## MgCu₂GeTe₄ in No. 121
PET-OMAD-S (machine-learned potential) results
modulus of rigidity (Hill average): 17.65 GPa
Young's modulus (Voigt–Reuss–Hill average): 47.26 GPa
single-crystal elastic constant C11: 64.28 GPa
single-crystal elastic constant C12: 42.97 GPa
single-crystal elastic constant C13: 41.19 GPa
single-crystal elastic constant C33: 61.48 GPa

## NbRuCo in No. 194, (10-10) slab, 14.5 Å film
DFT-r2SCAN results
remark: doubtful
magnetic moment: 0.0 μB per atom